Calculated properties

[HSE06@PBE] KInTe2 in I4/mcm, no. 140, +3% biaxial strain in the (110) plane: calculated smallest direct gap = 1.931 eV
[PBEsol] Fe3CoPd2 in P3m1, no. 156, on the lattice of Fe3CoMn2: mean distance to the nearest neighbour = 2.315 Å, mean distance from the Pd site to its 12 nearest neighbours = 2.499 Å
[PET-OMat-S (machine-learned potential)] Pt4Ni2Ge2Si in Amm2: shear modulus (Hill average) = 46.50 GPa, Young's modulus (Hill average) = 128.0 GPa, Poisson's ratio (Hill average) = 0.376, longitudinal speed of sound in a polycrystal = 4.146 km/s, transverse speed of sound in a polycrystal = 1.847 km/s, elastic Debye temperature = 254.5 K
[PBE] WVS2Te2, sheet, +1.5% biaxial strain in its plane: mean distance to the nearest neighbour = 2.498 Å, height between the outermost atoms = 3.247 Å, shortest distance from W to its first shell of neighbours = 2.403 Å, longest distance from W to its first shell of neighbours = 2.423 Å